DFT results

At the r²SCAN level, SnGeO4 (space group I-4) shows a net magnetic moment of 0.0 μB per atom.
According to r²SCAN+rVV10, rhombohedral Ga7Te10 (space group #155) has a net magnetic moment of 0.0 μB per atom.
At the r²SCAN level, orthorhombic Hf3AsN (space group #63) shows a net magnetic moment of 0.0 μB per atom.
According to HSE, monoclinic Tb3In5S12 (space group #11) (remark: 4f moments left out) has a net magnetic moment of 0.0 μB per atom.
At the r²SCAN level, monoclinic Y4Ni2InSi4 (space group #12) shows a net magnetic moment of 0.0 μB per atom.
According to r²SCAN, cubic Cu6MnTaTe8 (space group #216) has a net magnetic moment of 0.0 μB per atom.
At the r²SCAN level, tetragonal Sr2LaAgF8 (space group #139) shows a net magnetic moment of 0.0 μB per atom.
According to r²SCAN+rVV10, monoclinic AuSbTe (space group #15) has a net magnetic moment of 0.0 μB per atom.
According to optB86b-vdW, alpha-trimagnesium dibismuthide (space group #164) has a net magnetic moment of 0.0 μB per atom.
According to r²SCAN, SrMg2Sb2 (space group P-3m1) has a net magnetic moment of 0.0 μB per atom.
At the r²SCAN level, monoclinic strontium cyanate (SrC2O2N2) (space group #9) shows a net magnetic moment of 0.0 μB per atom.
At the r²SCAN level, orthorhombic Hf2CuSi4 (space group #63) shows a net magnetic moment of 0.0 μB per atom.
At the r²SCAN level, orthorhombic MgZn2O3 (space group #44) shows a net magnetic moment of 0.0 μB per atom.
According to HSE, PbHo2O2 (space group Cmcm) (remark: 4f moments left out) has a net magnetic moment of 0.0 μB per atom.
According to r²SCAN, GeV2O7 (space group Pa-3) has a net magnetic moment of 0.0 μB per atom.
According to r²SCAN, rhombohedral Pd4Au3 (space group #166) (remark: the magnetic order is undecided) has a net magnetic moment of 0.2 μB per atom.